DFT (r2SCAN) run on (100)-oriented Ga2MgSc surface (P4/mmm, no. 123) (remark: on the MgGa side of (100), nearest to Ga) finished: barrier to splitting gaseous H2 in r2SCAN = 0.532 eV, transition-state energy for splitting H2 in r2SCAN = 0.53 eV
DFT (r2SCAN) run on (130)-oriented ZnTi3O surface (Cmcm, no. 63) (remark: on (130), with the saddle 0.34 eV below the gas) finished: barrier to splitting gaseous H2 in r2SCAN = 0 eV
the study of a molecule's splitting in DFT (r2SCAN, on a path from the gas that only a learned potential relaxed) run on (311)-oriented C15 Rh2Y surface (remark: on (311)) finished: barrier to splitting gaseous H2 in r2SCAN = 0 eV
the study of a molecule's splitting in DFT (r2SCAN, on a path from the gas that only a learned potential relaxed) run on (10-11)-oriented ZrSc surface (P-6m2, no. 187) (remark: on the Zr side of (10−11)) finished: barrier to splitting gaseous H2 in r2SCAN = 0 eV